Simulation summary

CaScSe2 (P4/mmm) was studied in LDA, where its DOS within ~0.2 eV of EF equals 0.384 states/eV per atom, its average vF equals 5.986 10⁵ m/s, its shear modulus (VRH average) equals 47.33 GPa, its Hill Young's modulus EH equals 117.3 GPa, its stiffness matrix element C11 equals 132.4 GPa and its stiffness matrix element C12 equals 73.78 GPa.
Within HSE06, MnRu2Sn (P4/mmm) is found to have a volume of 15.1 Å^3/atom.
Ne (Pm-3n) was studied in rVV10 (remark: doubtful: the pseudopotential, basis or grid may have caused an error), where its wavenumber of the lowest-lying optical phonon at the Brillouin zone centre (negative if imaginary) equals -85.05 cm-1.
Na4H2O2BrCl (Pm) was studied in PBEsol, where its me* equals 0.38 m₀.
Lu6SeS12 (R-3) was studied in r2SCAN+SOC (remark: doubtful), where its DOS within ~0.4 eV of EF equals 0.122 states/eV per atom.
Within PBEsol, GaAlP2 (Pmm2) (remark: without LO-TO splitting) is found to have a top zone-centre optical mode of 448 cm-1.
Within r²SCAN, KC2N2Br (C2/m) is found to have a polycrystalline transverse sound velocity of 1.461 km s⁻¹ and an elastic Debye temperature θD of 171.1 K.
Rh2PdAl (I4/mmm) was studied in PBEsol, where its room-temperature resistivity equals 41.4 μΩ-cm.
NbVMo2 (Imm2) was studied in HSE12s, where its volume equals 15.3 Å^3/atom.
Ti2NP (R3m) was studied in PBEsol (remark: without LO-TO splitting), where its top zone-centre optical mode equals 560 cm-1.
Within PBEsol, MgZn2SeTe2 (Imm2) is found to have a wavenumber of the lowest-lying optical phonon at the Brillouin zone centre (negative if imaginary) of 53.39 cm-1, a mean high-frequency relative permittivity of 7.311 and an orientationally averaged refractive index in the long-wavelength limit of 2.704.
Li3Ti3Ir3SnSi2 (Imm2) was studied in r²SCAN, where its mean high-frequency relative permittivity equals 17.09 and its orientationally averaged refractive index in the long-wavelength limit equals 4.135.
SnTiS2Se2 (P3m1) (pressure: 4 GPa) was studied in TPSSh, where its theoretical minimum direct band gap equals 0.636 eV.
Within PET-OMAD-S (machine-learned potential), Ga5PBi3Sb (R3m) is found to have a shear modulus (VRH average) of 20.84 GPa, a Hill Young's modulus EH of 54.33 GPa, a stiffness matrix element C11 of 76.38 GPa, a stiffness matrix element C12 of 33.13 GPa, a stiffness matrix element C13 of 26.50 GPa and a stiffness matrix element C33 of 89.86 GPa.
Within r²SCAN, Hg4SSe2Te (P2/m) is found to have a wavenumber of the lowest-lying optical phonon at the Brillouin zone centre (negative if imaginary) of -102.4 cm-1.
Within PET-OMAD-S (machine-learned potential), Na2BaSrBi2 (P-4m2) is found to have a stiffness matrix element C44 of 6.91 GPa, a ν (Hill average) of 0.318, a longitudinal wave velocity of the polycrystalline aggregate of 2.433 km s⁻¹, a polycrystalline transverse sound velocity of 1.257 km s⁻¹ and an elastic Debye temperature θD of 122.4 K.
Within rigid-ion Morse (force field), Mg5ZnO6 (P-6m2) (pressure: 2 GPa) is found to have a volume of 11.0 Å^3/atom.
LaYO2 (R-3m) was studied in HSE06, where its volume equals 20.8 Å^3/atom.
Within rMGGAC, PbMgC2O6 (R-3) (remark: doubtful) is found to have a me* of 1.41 m₀.
TaCoGe (P4/nmm) (+1.5% uniaxial strain along [001]) was studied in SevenNet-l3i5 (machine-learned potential), where its volume equals 14.5 Å^3/atom.
Within AM05, Ta2W3Ti4 (P-3m1) (remark: doubtful) is found to have a DOS within ~0.2 eV of EF of 1.640 states/eV per atom.
Y2NiMg (P4/mmm) (on the lattice of Y2NiZn) was studied in LDA, where its DOS within ~0.2 eV of EF equals 0.701 states/eV per atom.
In2Br5Cl (P1) was studied in HSE06+D3, where its crystal density equals 4.330 g/cc, its mean NN distance equals 2.633 Å, its cell parameter a equals 6.831 Å, its cell parameter along the b axis equals 6.710 Å, its c equals 6.716 Å and its mean separation ⟨d⟩ between chlorine and its 2 closest neighbors equals 2.556 Å.
Within r²SCAN, Li3Tl (Fm-3m) (+1% biaxial strain in the (111) plane, other dimensions held) is found to have a DOS within ~0.2 eV of EF of 0.369 states/eV per atom, an average vF of 9.000 10⁵ m/s, a ΔE vs. the undeformed cell of 0.743 meV atom⁻¹ and an avg. in-plane stress (+ = tension) of 0.625 GPa.